{"formula": "ordered LiTa0.5Nb0.5O3", "sg": "R3", "xc": "MACE-MPA-0 (machine-learned potential)", "volume [Å³/atom]": 11.7}
{"formula": "bct Sn", "sg": "I4/mmm", "case": "(110) surface, 10.0 Å film", "xc": "PBEsol", "remark": "doubtful: it includes the strain energy of another functional's geometry", "surface energy [J/m2]": 0.47, "lab value": "Sn (I41/amd): mean surface energy 0.685 J/m² (in Sn vapour, wire stretching)"}